DFT results

* orthorhombic Ca4Ag3AuSb4 (space group Imm2, No. 44): DFT-HSE06 volume 25.9 Å³ per atom
* tetragonal MgCdGe2As4 (space group I-4, No. 82), +1% uniaxial strain along [100]: DFT-r2SCAN volume 25.0 Å³ per atom